{"formula": "Co", "sg": "P63/mmc", "case": "(0001) cleavage through a layer of substitutional Ga on Co sites, Γ_Ga = 4.78 nm⁻² (1 per 4 primitive 2D cells), cell charge q = 0, cleaved between atomic planes spaced by 1.98 Å", "xc": "RPBE on rescaled PBEsol geometries", "remark": "not checked against measurements", "change in work of separation per Ga solute atom vs. the undoped crystal, without surface relaxation [eV]": -0.81, "σ_max of the rigid traction–separation curve (estimated at the PBEsol peak position) [GPa]": 25.3, "relative change in maximum cleavage stress compared with the pristine crystal, estimated at the PBEsol peak-stress separation [%]": -12.5}
{"formula": "homogeneous gas-phase silylation step Al(CH3)2Cl + SiHCl3 → Al(SiCl3)(CH3)Cl + CH4", "xc": "ωB97X-D3(BJ)", "Δ_rS(298 K, 1 bar) [J/(mol K)]": -17.6, "ZPE contribution to the enthalpy of reaction [kJ/mol]": 3.8}
{"formula": "bixbyite In2O3", "sg": "Ia-3", "case": "interstitial Pd", "xc": "DD-RSH-CAM", "closest palladium–oxygen distance, charge state +4 [Å]": 1.99, "closest palladium–oxygen distance, charge state +3 [Å]": 2.01, "closest palladium–oxygen distance, charge state +2 [Å]": 2.20, "closest palladium–oxygen distance, charge state +1 [Å]": 2.22, "closest palladium–oxygen distance, charge state 0 [Å]": 2.04}
{"formula": "the aqueous cleavage of the Si-N bond of Si(NH2)2F-NHSiH3 (a cluster model of silicon nitride) by HF", "case": "2 further explicit waters, etchant at 1 mol/L, associative path", "xc": "PBE0-D3(BJ)/SMD//B3LYP-D4", "remark": "this method missed its lab check; the vibrations don't confirm a saddle", "relative Gibbs energy of transition state 5 (Si–N scission, 25 °C, separated reactants = 0) [kJ/mol]": -27.2}
{"formula": "aqueous cleavage of the Sn-O bond of Sn(CH3)(OH)2-OSn(OH)2CH3 (a cluster model of a tin-oxo resist) by acid hydrolysis with H3O⁺", "case": "microsolvated by 3 additional H2O, c(etchant) = 1 mol/L, bond hydrolysis", "xc": "ωB97M-V/SMD//B3LYP-D4", "remark": "this method missed its lab check; no saddle was found, so a constrained structure stands in for it; includes the metal's uptake of water; the metal may hold too few waters; forms with a further bridge, which can be much lower, were left out", "free energy change from the separate reactants to the Sn-O bond-breaking transition state at 25 °C [kJ/mol]": -11.6}
{"formula": "near-interfacial V_O in an amorphous HfO2/InGaZn4O7 bilayer, both layers amorphous", "case": "1.8 Å deep in the a-InGaZn4O7 layer measured from interface 1, bonded to 1 Ga, 1 In and 2 Zn", "xc": "DFT-HSE06", "remark": "one site in one model", "net magnetic moment (spin only) in charge state +2 [μB]": 0.00, "shortest Zn-Zn distance across the vacancy in charge state +2 [Å]": 2.98}
{"formula": "gas-phase dissociative electron attachment e⁻ + Zr(MeCp)Me(OMe) → Zr(MeCp)Me⁻ + OCH3", "xc": "ωB97M-V//ωB97X-D3(BJ)", "remark": "not checked against measurements; a ground state's spin is unsure", "thermochemical threshold at 0 K [eV]": 4.79}
{"formula": "α-Al2O3", "sg": "R-3c", "case": "interstitial N atom, q = -1", "xc": "DFT-r2SCAN", "mean Bader charge on 2 O atoms at 2.6 Å from the defect centre [e]": -1.68, "mean Bader charge on 2 O atoms at 2.7 Å from the defect centre [e]": -1.68, "mean Bader charge on 3 O atoms at 2.9 Å from the defect centre [e]": -1.67, "atoms-in-molecules (AIM) charge of one aluminum atom 2.9 Å from the defect's center [e]": 2.51, "atoms-in-molecules (AIM) charge of one oxygen atom 3.1 Å from the defect's center [e]": -1.67, "atoms-in-molecules (AIM) charge of one oxygen atom 3.3 Å from the defect's center [e]": -1.67}
{"formula": "amorphous InGaZnO_x (In/Ga/Zn molar ratio 1/3/6)", "case": "H atom (neighbours Ga at 1.59 Å (which has 3 O), Zn at 2.05 Å (4 O); nearest O at 2.51 and 2.65 Å) at an O vacancy holding one H (charge +1; as H on metal; the missing O was bonded to 2 Ga and 2 Zn; nearest metals Ga at 1.8 Å, Ga at 2.3 Å, Zn at 2.3 Å, Zn at 2.5 Å and Zn at 3.2 Å)", "xc": "HSE06 on r²SCAN geometries", "remark": "such values missed their lab check, which had only other elements; a learned potential made the glass", "C_Q(²H) [MHz]": 0.070, "η_Q": 0.23}
{"formula": "hydroxylated rutile SnO2(110), with 4.7 terminal OH and 4.7 bridging OH per nm²", "case": "reaction O-H* + Sn(NMe2)4 → O-Sn(NMe2)3* + HNMe2 (first ligand exchange), 1.29 nm² cell", "xc": "r²SCAN+rVV10", "remark": "other bonds change too; sensitive to the slab's thickness", "change in zero-point energy from the separated reactants to the separated products [eV]": 0.02}
{"formula": "polar Pca2₁ ZrO2 with cation-site fractions of 3.12% Sc and 3.12% V", "case": "σ = 0, single SQS configuration, Zr30ScVO64", "xc": "DFT-HSE06", "remark": "not checked against measurements", "a [Å]": 5.287, "lattice parameter b [Å]": 5.048, "c-axis length [Å]": 5.078}
{"formula": "reaction Al3Sc(s) + AlCl3(g) → ScCl3(s) + 4 Al(s)", "xc": "rev-vdW-DF2", "remark": "this method missed its lab check, putting depositions too far uphill", "reaction energy (electronic) [eV]": -1.77, "reaction Gibbs energy at 200 °C with all gaseous species at partial pressures of 1 bar [eV]": -0.94, "reaction Gibbs energy at 300 °C with all gaseous species at partial pressures of 1 bar [eV]": -0.78, "reaction Gibbs energy at 400 °C with all gaseous species at partial pressures of 1 bar [eV]": -0.62}